TiPdGe (space group Pnma), -1.5% biaxial strain in the (100) plane by vdW-DF3-opt1 -> density of states within about 0.4 eV of the Fermi level 0.456 states/eV per atom
PtAgCuAl (space group Pmmm) by DFT-LDA -> volume 13.8 Å³/atom
wadsleyite (Mg2SiO4) (space group Imma), +2.4% biaxial strain in the (001) plane by r2SCAN meta-GGA (remark: doubtful) -> hole mass (harmonic mean over directions) 2.291 m_e
Rb2Zn3Cd5P2As4 (space group Fmm2) by HSE06 hybrid DFT -> theoretical band gap 0.91 eV
PtNb2Te6 (space group C2/m) by rev-vdW-DF2 -> formation energy -0.40 eV/atom
CuHg2GaS4 (space group Fmm2) by HSE06 hybrid DFT (remark: doubtful: it includes the strain energy of another functional's geometry) -> energy relative to the I-4 order 12.78 meV/atom
MgAgAlSe3 (space group Cm), Cm order with 57% unlike pairs by SevenNet-l3i5+D3(BJ) (machine-learned potential) -> formation energy -0.70 eV/atom
RbScS2 (space group P63/mmc), on the lattice of CsScS2 by WC -> theoretical smallest direct gap 2.190 eV
CaCu5-type YCo5, +1% uniaxial strain along [11-20] by DFT (PBEsol) -> density of states within about 0.2 eV of the Fermi level 1.578 states/eV per atom, spin polarisation near the Fermi level -76.85 %, largest spin moment on one atom 1.470 μB, energy relative to the unstrained cell 0.584 meV/atom, uniaxial stress, positive in tension 1.434 GPa; vs measured: unstrained YCo5 (CaCu5 type, P6/mmm): ordered moment 1.72 μB (for Co, 3g site, neutron diffraction)
CaAs4 (space group P21/c) by HSE06 hybrid DFT -> mean electron effective mass 0.48 m_e
LaCuAg3Si2 (space group Amm2) by PET-OMat-S (machine-learned potential) -> shear modulus (Hill average) 41.28 GPa, Young's modulus (Hill average) 107.6 GPa, Poisson's ratio (Hill average) 0.303, longitudinal speed of sound in a polycrystal 4.420 km/s, transverse speed of sound in a polycrystal 2.350 km/s, elastic Debye temperature 295.7 K
CsGeI2Br (space group Pmmm) by PET-MAD-S 1.6 (machine-learned potential) -> volume 39.3 Å³/atom